Simulation summary

Crystal & Symmetry & Theory & Remark & Li$_3$Sb–Na$_3$Sb mixing energy (Fm$\bar{3}$m endmembers as reference) [meV atom⁻¹] \\
\hline
NaLi2Sb & Fm-3m & PBE0-1/3 & doubtful: it includes the strain energy of another functional's geometry & -27.62 \\